V$_{2}$Ni$_{9}$Ge (#123), v$_{Ni}^{×}$ center (site 2 of 4), 48 atoms per supercell; r²SCAN; mean radial displacement of the defect's first coordination shell (positive outward): -0.028 angstrom; largest displacement of a host atom: 0.092 angstrom
(110)-oriented Ti$_{5}$Te$_{4}$ surface (#87), 14.3 Å thick; HSE; work function: 3.9 eV
Sn$_{3}$Mg$_{2}$Se$_{2}$Te$_{3}$ (#71); r²SCAN; average volume per atom: 28 Å³ per atom
(100)-oriented Nb$_{6}$Mo surface (#12), 5.1 Å thick; r2SCAN+SOC; D(E) averaged from about 0.2 eV below to about 0.2 eV above E$_{F}$: 1.269 states/eV per atom
Ba$_{2}$Bi (#139), Sn$_{Bi}$ center, 25% Sn substitution; LAK; D(E) averaged from about 0.4 eV below to about 0.4 eV above E$_{F}$: 0.401 states/eV per atom
MgBiS$_{2}$Br (#12); GGA-PBEsol; Debye temperature (elastic): 253.1 K
Y3IrPd2Al3 (P-62m), (10-10) surface, 6.0 Å film; r²SCAN; ⟨d$_{NN}$⟩: 2.665 angstrom; separation of the film's two opposite outermost atomic planes: 4.744 angstrom; shortest nearest-neighbor distance: 2.571 angstrom
(100)-oriented InAlSe$_{2}$ surface (#140), 8.1 Å thick; HSE; work function: 5.2 eV
Hf3Se2 (I4/mmm), sheet, 3 layers; r2SCAN+D3(BJ); ⟨d$_{NN}$⟩: 2.741 angstrom; z$_{max}$ − z$_{min}$ of the atomic positions: 22.55 angstrom; average interlayer spacing: 8.407 angstrom
AgC$_{4}$N$_{3}$ (#46), B$_{C}$ center (site 3 of 3), 1 out of 32; r2SCAN+D3(BJ); cell length a: 7.872 angstrom; lattice constant b: 9.712 angstrom; cell parameter along the c axis: 6.269 angstrom; ⟨d$_{NN}$⟩ at the dopant site: 1.285 angstrom; change in average atomic volume: -0.191 %
CdHgSe$_{2}$ (#1), Au$_{Hg}$ center (site 1 of 2), 1 out of 8; PET-OMat-S+D3(BJ) (machine-learned potential); substitution energy E$_{sub}$: 1.0 eV
(110)-oriented ZrRh$_{5}$Al$_{4}$ surface (#123), 8.4 Å thick; HSE; calculated electronic band gap: 0.0 eV
Ba$_{2}$TiFeO$_{6}$ (#225), Mo$_{Ti}$ center, 1 out of 4; HSE; D(E) averaged from about 0.4 eV below to about 0.4 eV above E$_{F}$: 0.112 states/eV per atom; spin polarisation of the electronic states near the Fermi level: 84.93 %; net spin magnetisation per cell: 18 μ_B; largest atomic spin magnetic moment: 4.030 μ_B
Y2AgGa9 (P4/mmm), neutral Y vacancy, 24-atom cell, from the pure elements; rMS-RPBEl (remark: doubtful: it includes the strain energy of another functional's geometry); energy of formation: 2.8 eV
In3PAs2 (Imm2), (100) surface, 8.5 Å film; HSE; electron affinity χ: 3.7 eV
La2BiSbTe2 (P-4m2), neutral Te interstitial, 24-atom cell, from the pure elements; r²SCAN (remark: doubtful); energy of formation: 3.2 eV
Ni$_{8}$Zr$_{7}$Ti (#139); r²SCAN; average volume per atom: 16 Å³ per atom
MnAlSi (#107); r²SCAN; C44: 209.0 GPa; Poisson's ratio (Voigt–Reuss–Hill average): 0.179; v$_{L}$ (polycrystal): 8.773 km/s; aggregate shear-wave velocity V$_{S}$: 5.484 km/s; Debye temperature (elastic): 788.6 K
Y$_{2}$Ni$_{4}$GeSb$_{3}$ (#115), Bi$_{Sb}$ center (4-fold site), 1 out of 12; r²SCAN; cell length a: 4.276 angstrom; cell parameter along the c axis: 10.05 angstrom; mean dopant-site bond length (CN = 4): 2.531 angstrom; change in average atomic volume: 0.697 %
InGaPSb (P3m1), Si substituting for P, 25% Si; GGA-PBEsol; cell length a: 4.141 angstrom; cell parameter along the c axis: 7.195 angstrom; mean dopant-site bond length (CN = 4): 2.467 angstrom; change in average atomic volume: -0.942 %
Pb4O2SBr2 (C2/m); HSE; calculated min. direct gap: 2.439 eV; hole conductivity effective mass (directional harmonic mean): 1.092 m0
Ta$_{2}$Mn$_{7}$FeCd$_{2}$ (#6); r²SCAN; D(E) averaged from about 0.4 eV below to about 0.4 eV above E$_{F}$: 0.942 states/eV per atom; spin polarisation of the electronic states near the Fermi level: -5.40 %; largest atomic spin magnetic moment: 2.202 μ_B
Ba$_{2}$Sr$_{4}$Te$_{5}$S (#2); MACE-MPA-0 (machine-learned potential); average volume per atom: 38 Å³ per atom
Pt$_{5}$S$_{4}$Se$_{6}$ (#164), V$_{Pt}^{×}$ center (site 3 of 3), 60 atoms per supercell; r2SCAN+D3(BJ); mean radial displacement of the defect's first coordination shell (positive outward): 0.144 angstrom; largest displacement of a host atom: 0.448 angstrom